Calculated properties

ωB97X-D3(BJ) predicts that the product complex of the gas-phase ligand exchange IrCl3 + Si2H6 → IrHCl2 + SiH3SiH2Cl (triplet) has a d(Si–Cl) for the bond formed by the reaction of 2.09 Å and a Si-Cl MBO (bond formed on reaction) of 1.01.